First-principles data

Cd1 Mg4 Se3 Te2 (space group Cm) by r2SCAN meta-GGA -> D_calc 3.963 g cm⁻³, average nearest-neighbour interatomic distance 2.632 Å, unit cell dimension a 14.46 Å, b 4.380 Å, cell parameter along the c axis 10.71 Å, interaxial angle β in the conventional cell 119.9 degrees
Fe1 Nb6 Pd1 (space group Pm-3) by r2SCAN meta-GGA -> D_calc 8.937 g cm⁻³, average nearest-neighbour interatomic distance 2.599 Å, unit cell dimension a 5.114 Å, average nearest-neighbor distance at the 12-coordinate Pd site 2.869 Å
Ga1 In1 Li2 S4 (space group I-42m) by r2SCAN meta-GGA -> D_calc 3.213 g cm⁻³, average nearest-neighbour interatomic distance 2.343 Å, unit cell dimension a 5.431 Å, cell parameter along the c axis 11.45 Å, average nearest-neighbor distance at the 4-coordinate Li site 2.409 Å
B2 N4 Sc1 Y1 (space group Pmm2) by HSE06 hybrid DFT -> D_calc 4.267 g cm⁻³, average nearest-neighbour interatomic distance 1.798 Å, unit cell dimension a 2.980 Å, b 5.997 Å, cell parameter along the c axis 4.605 Å, average nearest-neighbor distance at the 4-coordinate B site 1.709 Å
Mo11 Nb1 (space group Immm) by r2SCAN meta-GGA -> D_calc 10.02 g cm⁻³, average nearest-neighbour interatomic distance 2.723 Å, unit cell dimension a 4.476 Å, b 6.326 Å, cell parameter along the c axis 13.44 Å, average nearest-neighbor distance at the 8-coordinate Nb site 2.754 Å
Cd6Be2Se5Te3 (space group P3m1) by r2SCAN meta-GGA -> D_calc 5.416 g cm⁻³, average nearest-neighbour interatomic distance 2.546 Å, unit cell dimension a 4.274 Å, cell parameter along the c axis 28.49 Å, average nearest-neighbor distance at the 4-coordinate Be site 2.475 Å
Cs2 I6 Li1 V1 (space group P-3m1) by r2SCAN meta-GGA -> D_calc 4.483 g cm⁻³, average nearest-neighbour interatomic distance 3.070 Å, unit cell dimension a 8.186 Å, cell parameter along the c axis 6.926 Å, average nearest-neighbor distance at the 6-coordinate V site 2.798 Å
Mn3 Ru4 Zn1 (space group R-3m) by DFT (PBEsol) -> D_calc 10.30 g cm⁻³, average nearest-neighbour interatomic distance 2.518 Å, unit cell dimension a 4.161 Å, cell parameter along the c axis 20.45 Å, average Mn-site bond length (first coordination sphere) 2.677 Å